Computed values

1. hexagonal Mn3Ge, -2.25% uniaxial strain along [0001], other dimensions held: LDA (VWN) magnetic moment per atom 1.48 Bohr magnetons per atom [lab value: unstrained Mn3Ge (D0_22, I4/mmm): saturation moment per atom = 0.23 μB (298 K, composition Mn3.4Ge)]